First-principles data

When C on O's site next to F on O's site in monoclinic HfO2 in P21/c (charge -1, on the O site with 4 Hf at 2.14 to 2.25 Å and the O site with 3 Hf at 2.04 to 2.14 Å, atom: F with 3 Hf at 2.08 to 2.34 Å, 3 O at 2.54 to 2.68 Å and 1 C at 2.60 Å, part of the defect) is calculated with HSE06 ΔSCF on r²SCAN geometries (remark: such values missed their lab check, which had only other elements), the F 1s binding energy minus that of fluorine substituting for oxygen in charge state +1 is -0.99 eV.